Calculations on the N–Li complex (N_O–Li_Mg) in magnesium oxide (MgO) (charge 0, spin 1, about C2v symmetry, nucleus: Mg with 5 O at 2.03 to 2.12 Å and 1 N at 2.19 Å, 2.19 Å from the atom with the most spin, mean of 4 alike) with PBEsol on HSE06 geometries (remark: the sign means little, as η is near 1) yield a ²⁵Mg nuclear quadrupole coupling constant of 0.03 MHz.